{"compound": "unmodified silver (111)", "system": "ordered monolayer of the thiol C12H26S (R-SH → RS* + ½ H2, R = dodecyl), 4.63 molecules per nm², 1 per cell", "method": "rev-vdW-DF2", "remark": "not checked against measurements", "work function of the bare surface [eV]": 4.77}
{"compound": "the gas-phase dissociative electron attachment e⁻ + ZrCp(OH)2 → Zr(OH)2⁻ + Cp", "method": "r2SCAN-D4//ωB97X-D3(BJ)", "remark": "not checked against measurements", "thermodynamic threshold energy at 0 K [eV]": 4.01}
{"compound": "the gas-phase dissociation SiH2Me2⁺ → SiHMe2 + H⁺", "method": "ωB97M-V//ωB97X-D3(BJ)", "remark": "not checked against measurements", "dissociation energy at 0 K [eV]": 7.48}
{"compound": "L12 Al3Zr(111) with 7.8 O atoms per nm², deposited at random and annealed", "system": "mean of 2 samples, 116 Å² surface cell", "method": "DFT (r2SCAN)", "mean Al-O nearest-neighbour distance for bonds between added atoms and the substrate [Å]": 1.80, "mean Zr-O nearest-neighbour distance for bonds between added atoms and the substrate [Å]": 2.12}
{"compound": "Ti(NH)F* dissociation into TiF* and NH* on the N/Ti-terminated TiN(100) surface", "method": "rev-vdW-DF2", "Ti–N distance in the transition state, breaking bond [Å]": 3.93, "magnitude of the imaginary vibrational wavenumber at the saddle point, slab kept rigid [cm^-1]": 49, "net Bader charge on the adsorbate in the activated complex [e]": -0.51, "change in forward activation energy on including zero-point energy [eV]": -0.03}
{"compound": "first transition state in the aqueous cleavage of the Ga-N bond of [Ga(OH)3-NH2]⁻ (a cluster model of GaN in an alkali) by H2O2 (keeping its O-O bond)", "system": "3 further explicit waters, etchant at 1 mol/L, a path on which the metal first binds the new group; at this point: Ga-O forms", "method": "B3LYP-D4/C-PCM", "Ga(central)–N(leaving) bond length [Å]": 2.038, "abs(ν_imag) [cm^-1]": 88, "Ga-O distance (forming bond) [Å]": 2.998, "angle between the incoming and leaving groups at the reaction center [deg]": 175}
{"compound": "gas-phase ion-pair formation e⁻ + dmap → CH2NMe2⁻ + MeCHO⁺ + e⁻", "system": "parent molecule: 1-dimethylamino-2-propoxyl radical", "method": "CCSD(T)//ωB97X-D3(BJ)", "remark": "not checked against measurements", "thermodynamic threshold energy at 0 K [eV]": 10.37}
{"compound": "gas-phase reaction Ti(C5Me5)(OiPr)3 → Ti(C5Me5)(OiPr)2 + OiPr", "method": "PBE0-D3(BJ)", "remark": "not checked against measurements", "ΔH_diss(298 K) of the bond [kJ mol⁻¹]": 353.7, "reaction entropy ΔSr (298 K, 1 bar) [J/(mol K)]": 209}
{"compound": "HfF4(100) carrying one additional HfF4 formula unit", "system": "reaction Hf* + F* + Zn(C2H5)2(g) → Hf(C2H5)* + ZnF(C2H5)(g) at the added Hf atom (originally bonded to 6 F), 1.52 nm² cell", "method": "ωB97M-V//r2SCAN+rVV10", "remark": "not checked against measurements", "reaction energy of the ligand's uptake [eV]": 1.10}
{"compound": "HfCp(NMe2)3 adsorbed on amorphous SiO2 with 4.1 OH per nm²", "system": "coverage 0.69 per nm², intact", "method": "r2SCAN+rVV10", "remark": "one small patch, and a learned potential made the glass; the surface is metastable, as it has a lower form; at best metastable, as a reacted form is lower in r2SCAN+rVV10", "min. d(H···N), H-bond with surface O-H as the donor [Å]": 1.63, "largest Hf-N bond length change upon adsorption [Å]": 0.063, "largest Hf-C bond length change upon adsorption [Å]": -0.057, "largest C-N bond length change upon adsorption [Å]": 0.019}
{"compound": "Ge (Fd-3m) with C on 1.56% of the Ge sites (6.8×10²⁰ cm⁻³)", "system": "periodic array of neutral dopants, at the undoped r2SCAN lattice, no spin-orbit coupling, conduction band edge taken at L", "method": "LAK on r2SCAN geometries", "remark": "not checked against measurements", "CB velocity ratio (doped/undoped, corrected for zone folding, at the EF expected for 1 e⁻ per dopant)": 0.87, "spectral weight retained by the unfolded CB at the energy that one electron per dopant would fill it to [%]": 77, "C contribution to the conduction band at the energy reached by filling it with one electron per dopant [%]": 5.2, "projected weight of the undoped conduction band on the atom to be replaced, at the level one electron per dopant would reach [%]": 1.6}
{"compound": "Ge-H cleavage by H2O(l) in Ge(OH)3-H", "system": "3 further explicit waters, in pure water, associative path", "method": "PBE0-D3(BJ)/SMD//B3LYP-D4", "remark": "this method missed its lab check", "ΔGRC relative to isolated reactants (T = 25 °C) [kJ mol⁻¹]": 10.5, "G_rel of the intermediate (adduct, 25 °C, separated reactants as reference) [kJ mol⁻¹]": 74.2, "relative Gibbs energy of TS2 (Ge-H cleavage and H transfer, 25 °C, separated reactants = 0) [kJ mol⁻¹]": 133.6, "G(product complex) − G(separated reactants) at 25 °C [kJ mol⁻¹]": 5.1}
{"compound": "bixbyite In2O3", "system": "interstitial F, charge -1, no free-carrier scattering, 1e20 defects/cm³", "method": "r2SCAN + T-matrix and Boltzmann transport", "remark": "this method missed its lab check on dopants that give free carriers; the defect's scattering is probably a little low", "relative lowering of the 300 K lattice thermal conductivity [%]": 6.4, "defect-induced thermal resistivity at room temperature [m K/kW]": 5.1}
{"compound": "amorphous InZnO_x (In/Zn = 5/1)", "system": "O atom (bonded to 3 In; 3.21 Å from the defect) at an O vacancy (charge 0; the missing O was bonded to 3 In; nearest metals In at 1.9 Å, In at 2.5 Å, In at 2.5 Å, In at 3.1 Å and In at 3.3 Å)", "method": "LAK on r2SCAN geometries", "remark": "such values missed their lab check; a learned potential made the glass; it may ionize in a larger cell", "¹⁷O C_Q [MHz]": 2.97}
{"compound": "transformation of H3PO4 plus GeH(OH)(GeH3)2 into H2O plus P(O)(OH)2(OGeH(GeH3)2) under aqueous conditions", "system": "undissociated molecules at 1 mol/L in pure water, no explicit solvent", "method": "r2SCAN-D4/SMD//B3LYP-D4", "remark": "checked against only a few measurements", "ΔG_rxn at 25 °C [kJ mol⁻¹]": -8.7}
{"compound": "amorphous GaZnO_x (Ga/Zn = 2/1)", "system": "Ga atom (bonded to 4 O; 3.40 Å from the defect) at interstitial H (charge +1; as a hydroxyl; nearest metals Ga at 2.4 Å, Zn at 2.5 Å, Zn at 2.5 Å, Ga at 2.7 Å and Ga at 2.8 Å)", "method": "HSE06 on r2SCAN geometries", "remark": "such values missed their lab check; a learned potential made the glass", "NQCC C_Q for Ga-71 [MHz]": 12.1}